DFT results

HSE run on Hf6PtAl2 [P-62m], -1% biaxial strain in the (11-20) plane finished: calculated energy band gap = 0.0 eV
GGA-PBEsol run on Cu3TaS3Te [#160] finished: θD^el = 263.7 K
PET-OMat-S (machine-learned potential) run on Y3LuNi4Sb4 [#215] finished: aggregate shear-wave velocity VS = 2.816 km s⁻¹, θD^el = 336.0 K
GGA-PBEsol run on Ge2N2O [#139] (remark: doubtful: two programs disagree under PBEsol) finished: wavenumber of the lowest-lying optical phonon at the Brillouin zone centre (negative if imaginary) = 68.08 cm^-1
optB86b-vdW run on Rb2LaScS4 [#164], lattice parameters set to Rb2YScS4 values finished: calculated smallest direct gap = 2.208 eV
GGA-PBEsol run on In4GeSb2Te [#121] finished: wavenumber of the lowest-lying optical phonon at the Brillouin zone centre (negative if imaginary) = 36.39 cm^-1, average lattice thermal conductivity at 300 K = 5.656 W/mK, in-plane (⊥ c) lattice thermal conductivity at 300 K = 5.750 W/mK, κph ∥ c at 300 K = 5.467 W/mK, isotropic average of the lattice thermal conductivity tensor at 300 K in the absence of isotopic disorder = 5.691 W/mK
r2SCANh run on Ca4H5F3 [P-43m] finished: calculated energy band gap = 4.5 eV
r²SCAN run on Ba3CaS4 [#123] finished: E_form = -2.4 eV/atom